Simulation summary

formula; space group; system; theory; result
Pt3TiTeSe7; Cm; -; rev-vdW-DF2; near-Fermi-level density of states (DOS, window half-width ≈ 0.4 eV) 0.311 states/eV per atom
Nb11Ta; Cmmm; at 9 GPa; OFR2; near-Fermi-level density of states (DOS, window half-width ≈ 0.4 eV) 1.367 states/eV per atom
monoclinic Co₄Nb₃P₄Ta; Pm; -; DFT-PBEsol; near-Fermi-level density of states (DOS, window half-width ≈ 0.4 eV) 0.699 states/eV per atom
rhombohedral CuO₆Si₂Sn; R-3; -; EV93; near-Fermi-level density of states (DOS, window half-width ≈ 0.4 eV) 0.266 states/eV per atom
orthorhombic NiPt₂; Immm; ISPIN = 1; r²SCAN-L; near-Fermi-level density of states (DOS, window half-width ≈ 0.4 eV) 1.774 states/eV per atom
Ce2Cu2O2TeS; Imma; -; DFT-r2SCAN; "near-Fermi-level density of states (DOS, window half-width ≈ 0.4 eV) 0.732 states/eV per atom; spin polarisation in the vicinity of the Fermi level 98.30 %; highest spin moment of any atom 0.961 μ_B"
MoGe3S4Se4; P3m1; -; DFT (LDA); near-Fermi-level density of states (DOS, window half-width ≈ 0.4 eV) 0.392 states/eV per atom
Ag3GeTe4; Pmn21; -; DFT-HSE06; near-Fermi-level density of states (DOS, window half-width ≈ 0.4 eV) 0.384 states/eV per atom
tetragonal Fe₇Ir₃Ni₃Pd; P4mm; -; DFT-PBEsol; "near-Fermi-level density of states (DOS, window half-width ≈ 0.4 eV) 1.038 states/eV per atom; spin polarisation in the vicinity of the Fermi level -17.45 %; highest spin moment of any atom 2.804 μ_B"
Al2BN2Sb; P3m1; -; DFT-r2SCAN; near-Fermi-level density of states (DOS, window half-width ≈ 0.4 eV) 0.110 states/eV per atom
orthorhombic Ga₂MnO₈Sb; Cmmm; -; optB86b-vdW+U; "near-Fermi-level density of states (DOS, window half-width ≈ 0.4 eV) 0.384 states/eV per atom; spin polarisation in the vicinity of the Fermi level 51.18 %; highest spin moment of any atom 2.935 μ_B"
trigonal NbPt₃S₈; P-3m1; -; rev-vdW-DF2; near-Fermi-level density of states (DOS, window half-width ≈ 0.4 eV) 0.223 states/eV per atom
MgCu7O8; Cm; -; DFT-PBEsol; near-Fermi-level density of states (DOS, window half-width ≈ 0.4 eV) 1.023 states/eV per atom
MnPtTe; R3m; -1% uniaxial strain along [1-100]; DFT-r2SCAN; "near-Fermi-level density of states (DOS, window half-width ≈ 0.4 eV) 0.174 states/eV per atom; highest spin moment of any atom 4.291 μ_B"
tetragonal Ag₂Al₂GeTa; I4/mmm; keeping the TaNi₂Al₂Ge lattice; DFT-HSE06; near-Fermi-level density of states (DOS, window half-width ≈ 0.4 eV) 0.379 states/eV per atom
Mn3Co4Ga; Cmmm; -; DFT-r2SCAN; "near-Fermi-level density of states (DOS, window half-width ≈ 0.4 eV) 0.813 states/eV per atom; spin polarisation in the vicinity of the Fermi level 24.80 %; highest spin moment of any atom 3.110 μ_B; energy difference ΔE with respect to the P4/mmm ordered configuration 9.724 meV atom⁻¹"